Computed values

At the PBE level, Zr3Hf2S7Se3 (P3m1, No. 156) (+3% equibiaxial strain in (0001)) shows a calculated lowest direct bandgap of 0.964 eV.
At the MACE-MPA-0 (machine-learned potential) level, NiTi3Si4 (Pm, No. 6) (-4.5% equibiaxial strain in (100)) shows a cell volume per atom of 13.5 A^3/atom.
According to AM05, half-Heusler CuMgSb (F-43m, No. 216) has an average DOS within approximately ±0.2 eV of the Fermi level of 0.141 states/eV per atom.
At the PW91 level, Au6Rb4S5 (P31m, No. 157) shows an E_form of -0.66 eV/atom.
According to LDA, B2 AlIr (Pm-3m, No. 221) has a cell volume per atom of 13.1 A^3/atom.
At the LDA level, Al2GaB2As5 (Imm2, No. 44) shows a cell volume per atom of 18.4 A^3/atom.
At the PBEsol level, Ti2CoMnO6 (R3, No. 146) (remark: not the ground state) shows a cell volume per atom of 9.6 A^3/atom.
According to PET-MAD-S 1.6 (machine-learned potential), ZnCuS2 (P3m1, No. 156) has a second-order elastic constant C44 of 21.31 GPa.